PET-OMat-S+D3(BJ) (machine-learned potential) run on 2H-MoSSe finished: energy relative to the P-6m2 order with 35% unlike pairs = -2.287 meV/atom